Computed values

crystal	space group	system	theory	remark	result
Zn$_2$BeO$_3$	Imm2	Zn monovacancy (V$_{\mathrm{Zn}}$)	r2SCAN with HSE06 band edges	-	unpaired electrons (charge -1) 1; unpaired electrons (charge -2) 0.00
LiGaW2O8	P2/c	Si on Ga's site	r2SCAN with HSE06 band edges	further charges may be stable	unpaired electrons (charge +1) 0.00; unpaired electrons (charge 0) 1
Y$_{0.233}$Ba$_{0.767}$Si	Cmcm	randomly substituted solid solution	r2SCAN	-	volume 29 Å³ per atom
P$_2$N$_6$H$_{10}$S	P2$_1$/c	Br atom occupying a S lattice site (Br$_{\mathrm{S}}$), in equilibrium with the phases into which the crystal would decompose	r2SCAN+rVV10 with HSE06 band edges	-	formation energy with Fermi level in mid gap 1.86 eV
chalcopyrite silver aluminum telluride	-	N atom occupying a Te lattice site (N$_{\mathrm{Te}}$), in the growth that favours it most	r2SCAN+rVV10 with HSE06 band edges	-	formation energy with Fermi level at valence band top (charge 0) 3.50 eV; formation energy with Fermi level at valence band top (charge -1) 3.57 eV
Cu$_2$ZnSiSe$_{3.583}$S$_{0.417}$	Pmn2$_1$	randomly substituted solid solution	HSE06	-	theoretical band gap 1.8 eV
SrNi2P2	I4/mmm	dilute Al solute	r2SCAN	it replaces Ni	heat of solution at saturation 0.88 eV; change of volume 3.3 Å³ per solute atom
scandium(III) selenide (Sc$_2$Se$_3$)	Fddd	Co atom occupying a Sc lattice site (Co$_{\mathrm{Sc}}$), site 16g at 0.12 0.12 0.04	HSE06	-	transition level above valence band (0/-1) 0.01 eV; transition level below conduction band (0/-1) 1.45 eV
niobium iron antimonide (NbFeSb)	F-43m	Te atom occupying a Sb lattice site (Te$_{\mathrm{Sb}}$), in the growth that favours it most	r2SCAN with HSE06 band edges	-	formation energy with Fermi level in mid gap 0.43 eV
BaCaGa$_4$O$_8$	Imm2	Co atom occupying a Ga lattice site (Co$_{\mathrm{Ga}}$)	HSE06	further charges may be stable	transition level above valence band (+1/0) 1.27 eV; transition level below conduction band (+1/0) 3.66 eV; transition level above valence band (0/-1) 3.08 eV; transition level below conduction band (0/-1) 1.85 eV
SrEuH$_2$I$_2$	P4mm	-	HSE06	-	theoretical layer band gap 3.04 eV
CoSF	P2/m	(101) surface plane, F termination above S	r2SCAN	-	outer atoms move out from slab middle (F) -0.09 Å
NdEr$_3$S$_6$	P2$_1$/m	Tb atom occupying a Nd lattice site (Tb$_{\mathrm{Nd}}$), in the growth that favours it most	r2SCAN with HSE06 band edges	-	formation energy with Fermi level in mid gap 0.05 eV
Bi(BF$_4$)$_3$	P6$_3$/m	H interstitial defect (H$_{\mathrm{i}}$)	DD-RSH-CAM	-	transition level above valence band (+1/-1) 8.13 eV; transition level below conduction band (+1/-1) 3.54 eV
In3PO4	P63	interstitial O, in the growth that favours it most	r2SCAN with HSE06 band edges	further charges may be stable	formation energy with Fermi level at valence band top (charge 0) 1.61 eV; formation energy with Fermi level at valence band top (charge -1) 2.14 eV; formation energy with Fermi level at valence band top (charge -2) 2.73 eV
AlB2-type gadolinium diboride	-	(10-11) surface plane, B termination above Gd	r2SCAN	-	outer atoms move out from slab middle (B) -0.34 Å